{"formula": "BaPd2Au", "sg": "No. 166", "case": "(10-10) facet, t_film = 5.3 Å", "xc": "DFT-r2SCAN", "average DOS within approximately ±0.2 eV of the Fermi level [states/eV per atom]": 0.370}